Formula & Case & Method & Mean length of its N-Al bonds to the surface (before the kick) [Å] & N-H bond length within the group (before the kick) [Å] & net Bader charge on the group before the kick [e] & Bader partial charge on the recoil nitrogen atom before it is kicked [e] & Mean Bader charge on the bonded Al neighbors before the kick [e] \\
\hline
AlN(10-10), with one F on each top Al and one H on each top N & recoil ejection of NH from the surface, whole NH group kicked along the outward surface normal, 3 N–Al bonds to the surface, group's N atom 1.60 Å below the topmost atom, 0.93 nm² cell, 0 K & r²SCAN & 1.88 & 1.03 & -1.58 & -2.07 & 2.41 \\